rhombohedral Ti<sub>3</sub>HfCN<sub>3</sub> (R3m, no. 160), vanadium incorporated on the titanium sublattice (site 1 of 3), doped at 1 in 12, biaxially strained by +4.5% in the (0001) plane | DFT (PBEsol) | density of states within about 0.4 eV of the Fermi level 0.380 states/eV per atom | spin polarisation near the Fermi level 0.94 %
trigonal Cd<sub>2</sub>SnSe<sub>3</sub> (P-3m1, no. 164) | DFT (PBE) | lattice constant a 4.142 Å | lattice constant c 10.07 Å
cubic LiZnN (1 1 0) surface (F-43m, no. 216), thickness t = 10.4 Å | MS2 | electron affinity 3.23 eV
tetragonal CdTeMoO<sub>6</sub> (P-42<sub>1</sub>m, no. 113), two-dimensional (2D) nanosheet, 2 layers thick | SCAN | mean electron effective mass 1.09 m_e
CoNiCu (I4mm), (110) surface, 7.1 Å film | DFT (PBEsol) (remark: doubtful: it includes the strain energy of another functional's geometry) | surface energy 2.71 J/m2
monoclinic ordered Si<sub>1.5</sub>Ge<sub>1.5</sub>N<sub>4</sub> (C2, no. 5) | MACE-MPA-0 (machine-learned potential) | formation energy -0.53 eV/atom
HfGeO4 (I41/a), neutral Ge-on-Hf antisite, 24-atom cell | DFT (PBEsol) | mean outward shift of the defect site's first shell of neighbours -0.040 Å | largest shift of a host atom 0.195 Å
CuPt-ordered GaP<sub>0.5</sub>As<sub>0.5</sub> (11-20) surface, thickness t = 6.0 Å | PBE+D3(BJ) | electron affinity 4.78 eV
monoclinic ordered Si<sub>2.5</sub>Ge<sub>0.5</sub>N<sub>4</sub> (Pm, no. 6) | DFT (PBEsol) | volume 10.8 Å³/atom
orthorhombic ordered Ge<sub>0.5</sub>Si<sub>0.5</sub>O<sub>2</sub> (C222<sub>1</sub>, no. 20) | WC | calculated band gap 4.07 eV
Ga4Se3S (Cm) | rVV10 | hole mass (harmonic mean over directions) 0.187 m_e
ZrSi2 (Cmcm), (001) surface, 7.3 Å film | PET-OMAD-S (machine-learned potential) | surface energy 1.71 J/m2